[DD-r²SCAN + one-dimensional multiphonon theory with HSE06 coupling] beta-gallium oxide, hafnium at the gallium position complexed with a gallium monovacancy, on the Ga site with 4 O neighbours at a mean 1.84 Å and the Ga site with 4 O neighbours at a mean 1.84 Å, net spin 1 μB at charge -1 and 0 μB at charge -2, in a metastable form at charge -1 (remark: it has rearranged away from the named sites; one charge is never the lowest (negative U); such values missed their lab check badly, and real capture can be far faster): σ_n (direct multiphonon, 300 K, q = -1) = 5.9e-23 cm²
[DD-r²SCAN + one-dimensional multiphonon theory with HSE06 coupling] wurtzite gallium nitride, lithium at the gallium position complexed with magnesium at the gallium position, net spin 2 μB at charge -1 and 1 μB at charge -2 (remark: the pair isn't bound at some charges; from an extrapolated curve; near or past the s-wave limit, so it only shows fast capture; such values missed their lab check badly, and real capture can be far faster): hole capture cross-section σ_p at 300 K via direct multiphonon emission, defect charge q = -2 before capture = 2.9e-14 cm²
[HSE06 + one-dimensional multiphonon theory] alpha-alumina (R-3c), vanadium at the aluminum position, net spin 1 μB at charge +1 and 2 μB at charge 0 (remark: from an extrapolated curve; depends on where the coupling is taken; such values missed their lab check badly, and real capture can be far faster): hole capture cross-section σ_p at 300 K via direct multiphonon emission, defect charge q = 0 before capture = 2.7e-19 cm², hole capture cross-section σ_p at 150 K via direct multiphonon emission, defect charge q = 0 before capture = 2.7e-19 cm², hole capture cross-section σ_p at 450 K via direct multiphonon emission, defect charge q = 0 before capture = 4.3e-19 cm², hole capture coefficient C_p at 300 K by direct multiphonon capture, initial charge state 0 = 2.1e-12 cm³/s, local Arrhenius activation energy of the cross-section for capturing a hole at charge 0, near 300 K = 0.02 eV
[HISS + one-dimensional multiphonon theory with HSE06 coupling] alpha-quartz silica (P3_221), boron at the silicon position complexed with phosphorus at the silicon position, net spin 1 μB at charge -1 and 0 μB at charge -2, in a metastable form at charge -1 (remark: one charge is never the lowest (negative U); the pair isn't bound at some charges; one vibration describes it poorly; the repulsion is overstated; such values missed their lab check badly, and real capture can be far faster): σ_n (direct multiphonon, 300 K, q = -1) = 1.8e-20 cm²
[r²SCAN + one-dimensional multiphonon theory with HSE06 coupling] bixbyite indium oxide, fluorine at the oxygen position complexed with an indium monovacancy, on the In site with 6 O neighbours at a mean 2.19 Å, net spin 1 μB at charge +1 and 0 μB at charge 0 (remark: one charge is never the lowest (negative U); a lower electronic state was found; other routes probably dominate; such values missed their lab check badly, and real capture can be far faster): σ_n (direct multiphonon, 300 K, q = +1) = 2.5e-18 cm²
[r²SCAN + one-dimensional multiphonon theory with HSE06 coupling] cubic Y2O3 (Ia-3), N on O's site, net spin 0 μB at charge +1 and 1 μB at charge 0 (remark: one charge is never the lowest (negative U); the spin is unsure; the carrier changes its orbital on the way; one vibration describes it poorly; the host also self-traps holes; such values missed their lab check badly, and real capture can be far faster): hole capture cross-section σ_p at 300 K via direct multiphonon emission, defect charge q = 0 before capture = 3.5e-21 cm²
[r²SCAN + one-dimensional multiphonon theory with HSE06 coupling] monoclinic zirconia, carbon at the oxygen position, on the O site with 4 Zr neighbours at a mean 2.21 Å, net spin 0 μB at charge 0 and 1 μB at charge -1, in a metastable form at charge 0 (remark: one charge is never the lowest (negative U); a lower electronic state was found; one vibration describes it poorly; from an extrapolated curve; such values missed their lab check badly, and real capture can be far faster): σ_n (direct multiphonon, 300 K, q = 0) = 5.4e-17 cm²
[DD-r²SCAN + one-dimensional multiphonon theory with HSE06 coupling] monoclinic hafnium oxide, titanium at the hafnium position complexed with a hydrogen interstitial defect, net spin 1 μB at charge 0 and 0 μB at charge -1, in a metastable form at charge 0 (remark: one charge is never the lowest (negative U); a lower electronic state was found; one vibration describes it poorly; such values missed their lab check badly, and real capture can be far faster): σ_n (direct multiphonon, 300 K, q = 0) = 1.1e-23 cm²
[HSE06 + one-dimensional multiphonon theory] c-silicon, aluminum at a substitutional site complexed with aluminum at a substitutional site, net spin 0 μB at charge 0 and 1 μB at charge -1 (remark: from an extrapolated curve; such values missed their lab check badly, and real capture can be far faster): σ_n (direct multiphonon, 300 K, q = 0) = 2.8e-17 cm², σ_n (direct multiphonon, 150 K, q = 0) = 1.1e-17 cm², σ_n (direct multiphonon, 450 K, q = 0) = 4.3e-17 cm², nonradiative electron capture coefficient at 300 K, direct multiphonon emission, for a center initially in charge state 0 = 5.9e-10 cm³/s, E_σ for electron capture near 300 K, initial charge state q = 0 = 0.03 eV, hole capture cross-section σ_p at 300 K via direct multiphonon emission, defect charge q = -1 before capture = 1.3e-14 cm²
[HSE06 + one-dimensional multiphonon theory] bixbyite scandium oxide, nitrogen at the oxygen position, net spin 1 μB at charge 0 and 0 μB at charge -1 (remark: from an extrapolated curve; other routes probably dominate; such values missed their lab check badly, and real capture can be far faster): hole capture cross-section σ_p at 300 K via direct multiphonon emission, defect charge q = -1 before capture = 1.7e-16 cm², hole capture cross-section σ_p at 150 K via direct multiphonon emission, defect charge q = -1 before capture = 1.8e-16 cm², hole capture cross-section σ_p at 450 K via direct multiphonon emission, defect charge q = -1 before capture = 2.5e-16 cm², hole capture coefficient C_p at 300 K by direct multiphonon capture, initial charge state -1 = 7.4e-10 cm³/s, local Arrhenius activation energy of the cross-section for capturing a hole at charge -1, near 300 K = 0.02 eV
[HISS + one-dimensional multiphonon theory with HSE06 coupling] anatase (titanium dioxide), copper at the titanium position, net spin 5 μB at charge +2 and 4 μB at charge +1 (remark: the same atoms are lower as another defect; a lower electronic state was found; a real capture probably passes through an excited state; the host also self-traps holes; such values missed their lab check badly, and real capture can be far faster): hole capture cross-section σ_p at 300 K via direct multiphonon emission, defect charge q = +1 before capture = 1.7e-15 cm²
[HSE06 + one-dimensional multiphonon theory] tetragonal strontium titanate (I4/mcm), ruthenium at the titanium position, net spin 3 μB at charge +1 and 2 μB at charge 0 (remark: the carrier changes its orbital on the way; depends on the cell's size; may include a distortion of the host itself; from an extrapolated curve; other routes probably dominate; such values missed their lab check badly, and real capture can be far faster): σ_n (direct multiphonon, 300 K, q = +1) = 6.6e-16 cm², σ_n (direct multiphonon, 150 K, q = +1) = 7.5e-16 cm², σ_n (direct multiphonon, 450 K, q = +1) = 7.1e-16 cm², nonradiative electron capture coefficient at 300 K, direct multiphonon emission, for a center initially in charge state +1 = 7.6e-09 cm³/s, E_σ for electron capture near 300 K, initial charge state q = +1 = 0.00 eV
[HSE06 + one-dimensional multiphonon theory] cubic gallium arsenide, arsenic antisite on the gallium site complexed with a gallium monovacancy, net spin 1 μB at charge 0 and 0 μB at charge -1 (remark: from an extrapolated curve; other routes probably dominate; such values missed their lab check badly, and real capture can be far faster): σ_n (direct multiphonon, 300 K, q = 0) = 2.1e-23 cm², σ_n (direct multiphonon, 450 K, q = 0) = 2.2e-21 cm², nonradiative electron capture coefficient at 300 K, direct multiphonon emission, for a center initially in charge state 0 = 1e-15 cm³/s, E_σ for electron capture near 300 K, initial charge state q = 0 = 0.33 eV
[HSE06 + one-dimensional multiphonon theory] 4H-SiC (P63mc), Ge on Si's site next to a vacancy of C, on the hexagonal site of Si and the quasi-cubic site of C, net spin 0 μB at charge +2 and 1 μB at charge +1 (remark: the carrier changes its orbital on the way; such values missed their lab check badly, and real capture can be far faster): hole capture cross-section σ_p at 300 K via direct multiphonon emission, defect charge q = +1 before capture = 1.4e-21 cm², hole capture cross-section σ_p at 150 K via direct multiphonon emission, defect charge q = +1 before capture = 4.6e-23 cm², hole capture cross-section σ_p at 450 K via direct multiphonon emission, defect charge q = +1 before capture = 1.4e-20 cm², hole capture coefficient C_p at 300 K by direct multiphonon capture, initial charge state +1 = 1.3e-14 cm³/s, local Arrhenius activation energy of the cross-section for capturing a hole at charge +1, near 300 K = 0.14 eV
[HSE06 + one-dimensional multiphonon theory] w-aluminum nitride, oxygen at the nitrogen position complexed with a hydrogen interstitial defect, net spin 0 μB at charge +2 and 1 μB at charge +1, in a metastable form at charge +2 (remark: one charge is never the lowest (negative U); the pair isn't bound at some charges; the carrier changes its orbital on the way; one vibration describes it poorly; from an extrapolated curve; near or past the s-wave limit, so it only shows fast capture; such values missed their lab check badly, and real capture can be far faster): σ_n (direct multiphonon, 300 K, q = +2) = 1.3e-13 cm², σ_n (direct multiphonon, 150 K, q = +2) = 2.6e-13 cm², σ_n (direct multiphonon, 450 K, q = +2) = 8.5e-14 cm², nonradiative electron capture coefficient at 300 K, direct multiphonon emission, for a center initially in charge state +2 = 2.7e-06 cm³/s, E_σ for electron capture near 300 K, initial charge state q = +2 = -0.03 eV
[DD-r²SCAN + one-dimensional multiphonon theory with HSE06 coupling] magnesium oxide (MgO) (Fm-3m), silver at the magnesium position, net spin 2 μB at charge +1 and 1 μB at charge 0 (remark: other routes probably dominate; depends on where the coupling is taken; such values missed their lab check badly, and real capture can be far faster): hole capture cross-section σ_p at 300 K via direct multiphonon emission, defect charge q = 0 before capture = 2.2e-22 cm²
[r²SCAN + one-dimensional multiphonon theory with HSE06 coupling] ordered Hf0.5Zr0.5O2 (Pc), nitrogen interstitial defect, net spin 1 μB at charge -2 and 0 μB at charge -3 (remark: one charge is never the lowest (negative U); the same atoms are lower as another defect; such values missed their lab check badly, and real capture can be far faster): σ_n (direct multiphonon, 300 K, q = -2) = 1.4e-20 cm²